{"compound": "Al2RuB6", "space_group": "#166", "system": "point defect v(Al)⁰, 36-atom supercell, referenced to the pure elements", "method": "MACE-MPA-0 (machine-learned potential)", "E_form [eV]": -0.2}
{"compound": "SnSSe", "space_group": "P3m1", "system": "neutral H interstitial, 36-atom cell, from the pure elements", "method": "r2SCAN+D3(BJ)", "remark": "doubtful: it includes the strain energy of another functional's geometry", "E_form [eV]": 0.9}